{"compound": "a-InGaZnO4 (cooling rate 3 K/ps)", "system": "O atom (bonded to 2 In and 2 Ga; 2.11 Å from the defect) at an O vacancy holding two H (charge 0; as two H on metals; the missing O was bonded to 3 Ga; nearest metals Ga at 1.6 Å, Ga at 2.1 Å, Ga at 2.8 Å, Ga at 2.9 Å and Zn at 3.3 Å)", "method": "DFT (r2SCAN)", "remark": "such values missed their lab check; a learned potential made the glass; includes a lasting rearrangement of the glass", "quadrupole coupling C_Q of ¹⁷O [MHz]": -2.18, "field-gradient asymmetry η": 0.34}